HfTi₂Pt₄As₄ (space group I-42m, no. 121) by r2SCAN => electron effective mass 0.43 mₑ
GeSi₉ (space group R3m, no. 160) by OFR2 => electron effective mass 0.27 mₑ
Na₂AcYS₄ (space group P2/m, no. 10) by MS-PBEl (remark: doubtful) => electron effective mass 0.62 mₑ
FrRb₂TaO₄ (space group I-42m, no. 121) by LDA => electron effective mass 0.43 mₑ
BaGa₂S₂Te₂ (space group Cccm, no. 66) by r2SCAN+D3(BJ)-ATM => electron effective mass 0.42 mₑ
Ca3Zn5O8 (space group P3m1) by LDA => electron effective mass 0.26 mₑ
CsCuC₂ (space group P4/mmm, no. 123) by r2SCAN => electron effective mass 0.44 mₑ
AgH₄MoNSe₄ (space group I-4, no. 82) by rVV10 => electron effective mass 2.50 mₑ
Cd₂Mg₂S₃Se (space group R3m, no. 160) by r2SCAN+D4 => electron effective mass 0.22 mₑ
KGaSe₂ (space group C2/c, no. 15) by LDA (remark: doubtful: it relaxed to a cell whose proportions differ from the given one's by over 8%) => electron effective mass 0.66 mₑ
Ge₂BiSbSe₆ (space group R3, no. 146) by r2SCAN+rVV10 => electron effective mass 0.13 mₑ
BiGaO₂S (space group P4mm, no. 99) by r2SCAN => electron effective mass 0.31 mₑ
ScYN2 (space group Pmmn) by r2SCAN+rVV10 (remark: doubtful) => electron effective mass 0.22 mₑ
ScAgSSe (space group R3m, no. 160) by LAK => electron effective mass 0.76 mₑ
Sr₂RuTlO₆ (space group Fm-3m, no. 225) by SCAN+rVV10 (remark: not the ground state) => electron effective mass 0.25 mₑ
CsKAuSb (space group P21/m) by HLE16 => electron effective mass 0.54 mₑ
YLu2TaO7 (space group Cmcm) by PBEsol => electron effective mass 1.09 mₑ
sodium bismuth sulfide (space group R3m, no. 160) by PBEsol => electron effective mass 0.22 mₑ
ZnHfN₂ (space group R-3m, no. 166) by GAM => electron effective mass 0.54 mₑ
CsRb₂Au₃Bi₂ (space group R-3m, no. 166) by MS0 (remark: doubtful) => electron effective mass 0.37 mₑ
LiCd2AlSe4 (space group I-42m) by r2SCAN => electron effective mass 0.18 mₑ
InGaAl2Sb4 (space group P3m1) by r2SCAN (remark: doubtful: the gap is so narrow that the bands may be inverted) => electron effective mass 0.06 mₑ
BaSrCa₂Zn₂Te₆ (space group Amm2, no. 38) by r2SCAN+D3(BJ) => electron effective mass 0.37 mₑ
CsRbK₂Br₄ (space group P2/m, no. 10) by TPSS => electron effective mass 0.39 mₑ